Computed values

WGe2 (tungsten digermanide) (I4/mmm), (100) slab, 14.9 Å film; PBEsol; specific surface energy: 2.18 J m⁻²
AuCu3-type ScIn3; PBEsol (remark: doubtful); electronic density of states near the Fermi level (within about 0.2 eV): 0.515 states/eV per atom; Fermi-surface average of v_F: 5.750 10⁵ m/s
MgZnTe2 (Pmn21); PBE; lattice constant a: 4.461 angstrom; unit cell dimension b: 7.806 angstrom; lattice constant c: 7.307 angstrom; density ρ: 4.501 g/cm^3; average nearest-neighbor distance: 2.708 angstrom; closest atom–atom distance: 2.675 angstrom
CsFeS2 (Imm2), P substituting for S (6-fold site), 1 in 16; r2SCAN+rVV10; calculated largest E_g near the Fermi energy: 0.668 eV; calculated ε(lowest unoccupied) − ε(highest occupied): 0.085 eV
ZnSiN2 (zinc silicon nitride) (R3m), neutral V_N center (next to 1 Si), 28-atom cell, from the pure elements; PBEsol; formation enthalpy: 1.86 eV
MgCaO2 (R-3m); PBE+D3(BJ) (remark: doubtful: it includes the strain energy of another functional's geometry); ΔE_f: -2.91 eV per atom
alpha-quartz beryllium difluoride(0001) (P3121), 8.7 Å film; PBEsol; CBM depth below vacuum: 2.64 eV
rock-salt gallium(III) nitride(001) (Fm-3m), 10.7 Å film; PBE; average nearest-neighbor distance: 2.116 angstrom; extent of the slab's atomic coordinates along the surface normal: 8.559 angstrom; closest atom–atom distance: 2.093 angstrom
Li2Mg(100) (Cmcm), 12.2 Å film; PBEsol; calculated band gap: 0.00 eV
BN, (110) film, about 8 Å thick, with In for the outermost B; HSE06; calculated band gap: 0.00 eV
InAlN2(110) (I-42d), 5.0 Å film; HSE06@PBE; E_vac − E_VBM: 5.90 eV
Ti2CN(110) (P4/mmm), 6.4 Å film; PBEsol; work function φ: 3.56 eV
InScO3(11-20) (R3c), 10.9 Å film; PBEsol; calculated minimum direct band gap: 1.929 eV
WMoO6 (Amm2), neutral W_Mo center, 32-atom cell; rev-vdW-DF2; average displacement of first-nearest-neighbor atoms away from the defect site: 0.019 angstrom; maximum host-atom displacement Δr_max: 0.035 angstrom
VNiSi (F-43m), (110) surface, 9.6 Å film; PBE (remark: doubtful: it includes the strain energy of another functional's geometry); specific surface energy: 2.07 J m⁻²
hexagonal GeSb4Te7 (P-3m1), Bi substituting for Sb (site 2 of 2), 1 in 16; rVV10; lattice constant a: 4.382 angstrom; lattice constant c: 23.97 angstrom; average bond length at the dopant site (6 nearest neighbors): 3.193 angstrom; volume change per atom: 0.281 %